{"formula": "gaseous SiH2(C2H4)", "case": "name: (ethylene)dihydridosilicon", "xc": "ωB97M-V//ωB97X-D3(BJ)", "remark": "the ion is at best metastable", "Si 3p weight in the excess-electron MO of the rearranged anion [%]": 55, "C 2p weight in the excess-electron MO of the rearranged anion [%]": 34, "Si 3s weight in the excess-electron MO of the rearranged anion [%]": 6, "RMS radius of the excess-electron orbital in the rearranged anion [Å]": 2.4}